## reaction Ru(tmm)(CO)3* → Ru(tmm)(CO)2* + CO* on Ru(0001) precovered with 10.1 O per nm², 1.59 nm² cell, tmm: trimethylenemethane
harmonic transition-state theory on RPBE//rev-vdW-DF2 results
remark: may be too fast, as any rise to the separated fragments isn't counted
log10 of the reaction probability per collision from the gas (300 °C, if the layer doesn't block it): -19.6

## free-standing cubic (P4̄3m) HfO₂(111) slab with 8 cation layers, bare, held to its symmetry
r2SCAN+rVV10 results
remark: not checked against measurements; keeps its phase only while its symmetry is held
spacing between cation layers 7 and 8 (counted from the face with the higher vacuum level): 2.871 Å

## gas-phase reaction HfCl4(PMe3) → HfCl4 + PMe3
a collision-limit estimate on PBE0-D3(BJ) results
remark: not checked against measurements
log10 of an upper bound on the high-pressure rate constant in s⁻¹ (200 °C): 6.4
log10 of an upper bound on the high-pressure rate constant in s⁻¹ (300 °C): 8.5
log10 of an upper bound on the high-pressure rate constant in s⁻¹ (400 °C): 9.9

## SiO₂ on a 4H-SiC(11̄00) substrate, Si atom (bonded to 4 C at 1.84 to 1.91 Å; 1.8 Å from the defect's centre; 1.1 Å into the 4H-SiC from the interface) at a C dangling bond (backed by three Si) (charge 0; spin moment 1 μB; 1.4 Å into the 4H-SiC from the interface) in a stack
HSE06 ΔSCF results
remark: atoms' shifts narrowly missed their lab check; one small model of the interface; the mean of any spin-split line; the frozen core made Si's shifts 12% too large in test molecules
core-level Si 2p binding-energy shift (relative to the mean line inside the 4H-SiC without the defect): 0.09 eV

## hydroxylated (101) surface of α-cristobalite SiO₂, 4.9 OH nm⁻², all single silanols, reaction O-H* + Hf(OEt)4 → O-Hf(OEt)3* + EtOH (first ligand exchange), 1.63 nm² cell
ωB97M-V//r2SCAN+rVV10 results
remark: r2SCAN+rVV10 missed its lab check on barriers; no saddle was found; the barrier from the intact adsorbed state is unknown
overall barrier (largest rise from any state to a later one, desorption included): 1.02 eV

## bare β-Si3N4(0001), C atom (bonded to H, N and C, and to N of the surface; one of 2 alike) of intact adsorbed pyridine, coverage 0.67 per nm²
r2SCAN ΔSCF on r2SCAN+rVV10 geometries results
remark: not checked against measurements; the surface is metastable, as it has a lower form
core-level C 1s binding-energy shift (relative to C bonded to H, N and C in gaseous pyridine): 0.37 eV
initial-state part of the C 1s shift (relative to C bonded to H, N and C in gaseous pyridine): 1.80 eV
final-state (screening) part of the C 1s shift (relative to C bonded to H, N and C in gaseous pyridine): -1.43 eV

## NH₃-promoted aqueous-phase hydrolysis of the W-O linkage in the WO₂(OH)-OWO₂OH cluster representing WO₃, 3 further explicit waters, etchant at 1 mol/L, hydrolysis
B3LYP-D4/C-PCM results
remark: this method missed its lab check; the metal has fewer neighbors than in many solids, so may react far more easily than its film; the metal may hold too few waters; ωB97M-V's barriers on metals are below measured ones; forms with a further bridge, which can be much lower, were left out
Gibbs energy rise at 25 °C (between the two points that set ωB97M-V's barrier): 40.5 kJ/mol

## F⁻-induced scission of the Si-Br bond of the halogen-etched Si model cluster SiH(SiH₃)₂-Br in water, 3 further explicit waters, etchant at 1 mol/L, associative path
ωB97M-V/SMD//B3LYP-D4 results
remark: this method missed its lab check; rough, as its top isn't a saddle
gas-phase electronic part of the Gibbs energy barrier at 25 °C: -66.4 kJ/mol
continuum solvation part of the Gibbs energy barrier at 25 °C: 37.6 kJ/mol
zero-point part of the Gibbs energy barrier at 25 °C: 6.6 kJ/mol
thermal enthalpy part of the Gibbs energy barrier at 25 °C: 0.4 kJ/mol
entropic (-TΔS) part of the Gibbs energy barrier at 25 °C: 54.1 kJ/mol

## non-crystalline InGaZnO₄, O atom (neighbours Ga at 1.82 Å (which has 4 O), Zn at 1.93 Å (4 O), In at 2.11 Å (5 O)), defect-free, quenched sample 4
r2SCAN ΔSCF results
remark: not checked against measurements; a learned potential made the glass
core-level O 1s binding-energy shift (relative to its element's mean in the defect-free film): -0.07 eV

## a-HfO₂/a-In₂O₃ stack, Hf atom (bonded to 6 O at 2.03 to 2.12 Å; 2.8 Å into the amorphous HfO2 from the interface) in a stack
DFT-HSE06 results
remark: one small model of the interface
intrinsic-atomic-orbital (IAO) charge of Hf (ground state): 1.49 e

## gaseous BMe2F, name: fluorodimethylborane
ωB97M-V//ωB97X-D3(BJ) results
vertical ionization energy: 11.18 eV
adiabatic ionization energy: 10.37 eV

## wurtzite Al0.75Sc0.25N with Ca on 2.08% of the cation sites and Zr on 2.08% of the cation sites, stress-free, one quasi-random Al34Sc12ZrCaN48 cell
DFT-r2SCAN results
static permittivity perpendicular to c (at fixed strain): 9.38
static permittivity along c (at fixed strain): 12.44

## scission of surface-bound MoO₂(CH₃)Br into surface-bound MoO₂Br and CH₃ on Mo(110)
rev-vdW-DF2 results
remark: this method missed its lab check
activation barrier from the adsorbed reactant: 0.31 eV

## c-Si, Te_Si defect, charge +1, spin 1/2, about Td symmetry, nucleus: Te with 4 Si at 2.64 to 2.65 Å, part of the defect, 2.64 Å from the atom with the most spin
PBEsol on HSE06 geometries results
remark: probably depends on the cell's size; sensitive to the k-mesh; the isotropic part lacks core polarization; in a test radical the isotropic part was over 25% off the all-electron value
isotropic ¹²⁵Te hyperfine coupling a: -2868 MHz
axial ¹²⁵Te hyperfine coupling b (A∥ = a + 2b): 0.00 MHz

## amorphous Al2O3 with 7.2 OH per nm², surface O atom (bonded to H, and to O of the adsorbate; accepting an H bond from O; 0.2 Å above the adsorbate-free surface's top heavy atom) beside reacted atomic O (turned into HO2 (with OH from the slab, on Al)), coverage 0.90 per nm²
r2SCAN+rVV10 results
remark: one small patch, and a learned potential made the glass; the surface is metastable, as it has a lower form; other products may be lower
bond length O-H: 0.97 Å
bond length O-O (to the adsorbate): 1.46 Å
hydrogen-bond length from H to its acceptor (accepted from O): 1.76 Å

## (010) facet of YF₃, reaction Y* + 3 F* + 2 HCl(g) → Y vacancy + YFCl2(g) + 2 HF(g) at a top Y atom (originally bonded to 8 F), 1.66 nm² cell
rev-vdW-DF2//r2SCAN+rVV10 results
remark: r2SCAN+rVV10 missed its lab check on which materials etch
overall reaction energy per atom removed: 5.77 eV